| Formula | System | Functional | Remark | Result |
|---|---|---|---|---|
| a bilayer of WSiGeN4 (N-Si-N-W-N-Ge-N from the bottom) on MoSi2N4 midway between AbBcBbA BcCaCcB and AbBcBbA CaAbAaC stacking | sites lettered from the bottom, anions in capitals, strained to a common lattice | optB86b-vdW | not checked against measurements | ΔE relative to AbBcBbA BcCaCcB stacking 12.51 meV per unit cell; perpendicular distance between facing atomic planes of neighbouring layers 3.071 angstrom; electrostatic potential offset between vacuum plateaus (top minus bottom) -543.6 mV |
| bilayer of WSiGeN4 (N-Si-N-W-N-Ge-N from the bottom) in AbBcBbA CaAbAaC stacking | site order: bottom to top, uppercase = anion | optB86b-vdW | not checked against measurements | ΔE relative to AbBcBbA BcCaCcB stacking -5.77 meV per unit cell; perpendicular distance between facing atomic planes of neighbouring layers 2.910 angstrom; electrostatic potential offset between vacuum plateaus (top minus bottom) -1149.4 mV; interlayer shear mode (SM) frequency for rigid layers 15.5 cm⁻¹; rigid-layer breathing mode frequency 25.6 cm⁻¹ |
| parallel bilayer of MoSi2N4 in AbBcBbA AbBcBbA stacking | -2% in-plane biaxial strain, sites labeled bottom to top, uppercase for anions and lowercase for cations | HSE06-D3(BJ) on r2SCAN+rVV10 geometries | not checked against measurements; sensitive to the layer spacing, which this method didn't relax | ΔE relative to AbBcBbA BcCaCcB stacking 80.70 meV per unit cell |